First-principles data

r²SCAN+rVV10 gives a Si dopant on a Se site in γ-indium monoselenide [R3m] (on the 3a site with 3 In neighbours at a mean 2.65 Å) (remark: this charge state isn't settled) a distance from the Si atom to its nearest neighbour, In (charge 0) of 2.53 Å and a displacement of the Si atom from the lattice site (charge 0) of 0.11 Å.